First-principles data

Q: What does HSE06 give for the point defect v_{In} in cubic indium(III) oxide (charge +1, spin 1, on the In site with 6 O at a mean 2.19 Å, about C1 symmetry, nucleus: In with 5 O at 2.10 to 2.19 Å, 4.58 Å from the atom with the most spin, mean of 2 alike) (remark: a lower, rearranged state exists; the state is in doubt)?
A: The quadrupole coupling eQVzz/h of ¹¹⁵In is 292 MHz, the field-gradient asymmetry η is 0.22, the net spin on the atom (in its Voronoi cell) is -0.001 electrons, the net s spin on the atom (in its PAW sphere) is -0.001 electrons, the net p spin on the atom (in its PAW sphere) is -0.001 electrons and the net d spin on the atom (in its PAW sphere) is 0.001 electrons.